Compound	System	Functional	Remark	net Bader charge of the silicon atom in the ground state [e]	Final-state Bader charge of Si, including the core-hole charge [e]
α-cristobalite SiO2(101) with 4.9 Si-CH3 per nm²	surface Si atom (bonded to 4 O; 2.8 Å below the surface's top heavy atom; one of 4 alike)	r2SCAN on r2SCAN+rVV10 geometries	-	3.23	3.51
Si(100)-(2×1), with one H on each dimer atom	surface Si atom (bonded to 3 Si, and to In of the adsorbate; level with the adsorbate-free surface's top heavy atom) beside the adsorbed product of the step Si-H* + InMe3 → Si-InMe2* + CH4, coverage 0.85 per nm²	r2SCAN on r2SCAN+rVV10 geometries	the product may have lower forms	-0.10	-1.30